| formula | space group | case | theory | remark | result |
|---|---|---|---|---|---|
| BiGaTeO6 | P312, #149 | V(Bi)^{0} center, Bi-rich conditions | DFT (r2SCAN) | - | formation energy 8.2 eV |
| Ba2TeSe2 | I4/mmm, #139 | Cl(Se) center | hybrid DFT (HSE06) | further charges may be stable | transition level above valence band (+1/-1) 1.24 eV; transition level below conduction band (+1/-1) 0.72 eV |
| wolframite indium tantalate | P2/c, #13 | Ta(In) center | r2SCAN with HSE06 band edges | - | emission width at 300 K (hole capture at charge +1) 0.52 eV |
| GaP | - | Au migration by the interstitial mechanism, zinc-blende, charge -1 | hybrid DFT (HSE06) | - | migration barrier (in all three dimensions) 1.21 eV |
| Cu2HgSiSe4 | I-42m, #121 | (112) facet, Se-terminated, with Cu2HgSi beneath and, on the other side, terminated by 2 Se, with Se beneath | DFT (r2SCAN) | - | mean surface energy 0.42 J/m²; mean tensile surface stress averaged over directions 0.0 N/m |
| MgGeTeO6 | P-31c, #163 | Al(Ge) center | r2SCAN with HSE06 band edges | further charges may be stable | unpaired electrons (charge 0) 1; unpaired electrons (charge -1) 0.00 |
| BaNi2(PO4)2 | R-3, #148 | (01-12) facet, O-terminated, with Ni beneath, from the bulk band edges | hybrid DFT (HSE06) | - | electron affinity 2.0 eV |
| titanium tin carbide MAX phase | - | (10-10) facet, terminated by Sn (out of Ti2Sn), with 2 Ti (out of Ti2Sn) and 2 C beneath | DFT (r2SCAN) | - | tensile surface stress averaged over directions 1.9 N/m |
| MgNi3B2 | P6422, #181 | dilute As solute | DFT (r2SCAN) | it replaces B; with a chemical potential of -0.82 eV for the replaced atom | heat of solution from its element 0.98 eV |
| alpha-hafnium oxide phosphate | - | (10-1) facet, HfO3-terminated, with O beneath, from the bulk band edges | hybrid DFT (HSE06) | - | electron affinity 1.5 eV |
| Pd2P2O7 (palladium pyrophosphate) | C2/c, #15 | (100) facet, terminated by a half-occupied layer of Pd, with O beneath, from the bulk band edges | DFT (r2SCAN) | - | ionization energy 6.5 eV |
| Sr2ZnBiN | P21/m, #11 | (100) facet, N-terminated, with 2 Sr beneath, from the bulk band edges | hybrid DFT (HSE06) | - | ionization energy 2.1 eV |